First-principles data

Task: estimate the PBE+D3(BJ) result for a neutral Ga vacancy (site 2 of 2) in γ-GaSe (R3m) (under -1% of biaxial strain in the (0001) plane, 28-atom cell).
Answer: mean outward relaxation of the nearest neighbours around the defect -0.363 Å and maximum host-atom displacement Δr_max 1.255 Å

Task: estimate the PBE+D3(BJ) result for a 2D sheet of hafnium diselenide (HfSe₂) (P6₃/mmc, No. 194) (3-layer stack).
Answer: nearest-neighbor distance averaged over all atoms 2.690 Å, thickness between the outermost atoms 16.24 Å and average interlayer spacing 6.434 Å

Q: What does HSE03 give for a 2D sheet of Bi₃SbTe₆ (Cm, No. 8) (1 ML)?
A: The E_vac − E_CBM is 4.30 eV.

Q: What does GGA-PBEsol give for Ge incorporated on the Al sublattice (next to 8 Al, 1 Nb and 3 Ta) in Ta-Nb-Al compound TaNbAl₆ (C2/m, No. 12) (substituted fraction x = 1/18)?
A: The N(E) within ~0.4 eV of E_F is 0.208 states/eV per atom.

Q: What does r2SCAN meta-GGA give for CdInAlO4 (Imma)?
A: The E_form is -2.19 eV per atom.

Q: What does r2SCAN meta-GGA give for a (110) slab of Pt-Ni-Cu-Al compound PtNiCuAl₃ (P4mm, No. 99) (8.4 Å thick film)?
A: The specific surface energy is 1.24 J m-2.

Task: estimate the r2SCAN meta-GGA result for the (10-10) surface of alpha-quartz SiO2 (P3221) (11.4 Å film).
Answer: E_vac − E_CBM 4.52 eV
Experiment gives SiO2 (phase not stated) an electron affinity of 0.9 eV.

Task: estimate the GGA-PBEsol result for a (110) slab of calcium metavanadate (CaV₂O₆) (C2/m, No. 12) (6.9 Å thick film).
Answer: ionization potential (IP) 7.41 eV

Task: estimate the GGA-PBE result for the (11-20) surface of TaNbSi (P3m1) (6.7 Å film).
Answer: electron work function 3.94 eV

Task: estimate the GGA-PBEsol result for S incorporated on the N sublattice in tungsten molybdenum nitride WMoN₂ (P6₃/mmc, No. 194) (substituted fraction x = 1/16).
Answer: unit cell dimension a 2.866 Å, lattice parameter c 11.48 Å, mean dopant-site bond length (CN = 6) 2.296 Å and relative change in volume per atom 2.699 %

Task: estimate the PBE0@PBE result for a 2D sheet of tungsten ditelluride (WTe₂) (R3m, No. 160) (1 ML).
Answer: ionization potential (IP) 5.22 eV

Task: estimate the GGA-PBEsol result for a sheet of TaSnS2Se2 (Pm) (2 layers).
Answer: electron work function 5.61 eV

Task: estimate the DFT-LDA result for a neutral Si vacancy (next to 1 Ge and 3 Sn) in Sn2GeSi (P3m1) (32-atom cell, from the pure elements) (remark: doubtful: it includes the strain energy of another functional's geometry).
Answer: E_form 1.19 eV

Task: estimate the DFT-LDA result for a 2D sheet of cadmium titanium chloride CdTiCl₆.
Answer: E_vac − E_CBM 6.02 eV

Q: What does GGA-PBEsol give for the (10-10) surface of C14 Be2V (P63/mmc) (3.8 Å film)?
A: The specific surface energy is 3.00 J m-2.

Q: What does PBEsol+D3(BJ) give for Ge incorporated on the P sublattice (site 1 of 5) in Ga₆P₅As (P3m1, No. 156) (substituted fraction x = 1/15) (remark: doubtful: it includes the strain energy of another functional's geometry)?
A: The energy of substitution is 1.48 eV.